Calculated properties

Within PET-OMat-S (machine-learned potential), SnSi11 [C222] is found to have a ΔH_f of 0.34 eV per atom.
CoPdNiSi6 [P3m1] was studied in DFT (LDA) (remark: doubtful: it includes the strain energy of another functional's geometry), where its ΔH_f equals -0.46 eV per atom.